Calculated properties

compound; symmetry; measured; method; E_form [eV per atom]
NdZnAsO; P4/nmm; -; r2SCAN meta-GGA; -2.01
NbW3; #123; -; r2SCAN meta-GGA; -0.05
Rb2(N3)Cl; #139; -; r2SCAN meta-GGA; -0.83
ScZrS2; #166; -; r2SCAN meta-GGA; -1.85
B2 ZrRu; #221; formation enthalpy = -150 kJ/mol, or -0.79 eV/atom (calorimetry); r2SCAN meta-GGA; -0.72
LuSiI; #164; -; r2SCAN+rVV10; -1.04
HfTiRu2; R-3m; -; r2SCAN meta-GGA; -0.82
Zr2O2SeS; P4mm; -; r2SCAN meta-GGA; -2.68